Simulation summary

1. clean (111) surface of iridium, surface Ir atom (bonded to H and 9 Ir, and to N of the adsorbate; 0.1 Å above the adsorbate-free surface's top heavy atom) beside the adsorbed product of the step NMe2* → MeN=CH2* + H* (earlier: NMe2 is adsorbed alone), coverage 0.98 per nm²: RPBE ΔSCF on r2SCAN+rVV10 geometries (remark: its lab check passed, but had no case like this; the product may have lower forms) Ir 4f7/2 core-level binding energy (CLBE, Fermi-level reference, aligned to one measured peak) 60.66 eV, Ir 4f7/2 CLS relative to the substrate component -0.14 eV